Compound  Space group  System  Functional  Remark  Result
gaseous SiOBr2  -  name: dibromooxosilicon  G0W0@ωB97X-D3(BJ)//ωB97X-D3(BJ)  -  ionization energy of occupied level 1, counted from the highest, degenerate levels grouped 11.1 eV; ionization energy of occupied level 2, counted from the highest, degenerate levels grouped 11.5 eV; ionization energy of occupied level 3, counted from the highest, degenerate levels grouped 11.9 eV; ionization energy of occupied level 4, counted from the highest, degenerate levels grouped 12.1 eV; ionization energy of occupied level 5, counted from the highest, degenerate levels grouped 12.4 eV; ionization energy of occupied level 6, counted from the highest, degenerate levels grouped 13.3 eV
β-Si3N4(0001) with 6.0 NH2 and 6.0 NH per nm²  -  band of the Si-N stretch of NH2 bonded to Hf and Si (4 modes per cell) at the reacting site after the step N-H* + HfCl4 → N-HfCl3* + HCl, 1.5 nm² cell  rev-vdW-DF2  such values missed their lab check in r2SCAN+rVV10; the product may have lower forms  intensity-weighted mean harmonic frequency 779 cm⁻¹
monoclinic HfO2  P21/c  N on O's site next to N on O's site, on the O site with 3 Hf neighbours at a mean 2.08 Å and the O site with 3 Hf neighbours at a mean 2.08 Å, net spin 0 μB at charge 0 and 1 μB at charge -1, in a metastable form at charge -1  r2SCAN  it has rearranged away from the named sites; one charge is never the lowest (negative U); from an extrapolated curve; such values missed their lab check  energy released on relaxing charge state -1 from the equilibrium geometry of charge state 0 to its own 0.96 eV; SHR in charge state -1, from the geometry of charge state 0 33
Ta5N6  #193  C in an interstitial position, most stable, C replaces an N atom and kicks it out, 1 N around C, host N displaced off lattice sites, μ_C from CH4 decomposing to give off H2  r2SCAN  not checked against measurements; the real crystal is probably full of vacancies, unlike this ideal one  heat of solution without zero-point correction 5.14 eV; solution energy E_sol including zero-point energy 4.61 eV
InP  -  Ga atom occupying a P lattice site, most stable configuration of each charge state  HSE06  the spin is unsure  hydrostatic strain-induced shift in formation energy for charge state q = 0 at ΔV/V = -1.5% 69 meV; hydrostatic strain-induced shift in formation energy for charge state q = 0 at ΔV/V = +1.5% -70 meV; change in defect formation energy at -2% biaxial strain in the (001) plane, most favorable orientation, charge state 0 -52 meV; change in defect formation energy at +2% biaxial strain in the (001) plane, most favorable orientation, charge state 0 -142 meV; formation enthalpy change of the defect in charge state 0 with uniaxial loading along [110] to -1% strain, preferred orientation 3 meV; formation enthalpy change of the defect in charge state 0 with uniaxial loading along [110] to +1% strain, preferred orientation -60 meV
the aqueous cleavage of the Si-Ge bond of SiF3-Ge(SiH3)3 (a cluster model of SiGe) by water  -  3 further explicit waters, in pure water, associative path  PBE0-D3(BJ)/SMD//B3LYP-D4  this method missed its lab check; in ωB97M-V/SMD it lies below a neighboring minimum, so is no barrier from that side  free energy of the H-transfer transition state TS3 relative to the isolated reactants at 25 °C 27.9 kJ/mol
manganese at the Σ17 (530) symmetric grain boundary with tilt axis [001] in body-centred cubic molybdenum  -  substitutional (Mo replaced), solute loading 3.46 atoms per nm²  LDA  the functionals differ on the solute's moment  Mn dopant magnetic moment 0.00 μB
diamond (C)  -  substitutional Au atom, charge -1, spin 1, about C3v symmetry, nucleus: C with 4 C at 1.47 to 1.56 Å, 2.66 Å from the atom with the most spin, mean of 3 alike  DD-PBE0 on HSE06 geometries  -  ¹³C Fermi contact term a -7.23 MHz; b(¹³C) (where A∥ = a + 2b) 0.35 MHz; Voronoi spin population of the atom -0.005 electrons